Ag8Al (No. 139) ((110) biaxial strain, ε = +1.5%) was studied in SevenNet-l3i5 (machine-learned potential), where its volume equals 17.8 Å³/atom.
La4C3 (No. 220) was studied in SevenNet-l3i5 (machine-learned potential), where its volume equals 20.7 Å³/atom.
Ag2Zn2In2Se3S3 (No. 1) was studied in SevenNet-0+D3(BJ) (machine-learned potential), where its volume equals 24.2 Å³/atom.
Within hybrid DFT (HSE06), BaSrMnTeO6 (No. 216) (remark: not the ground state) is found to have a volume of 13.5 Å³/atom.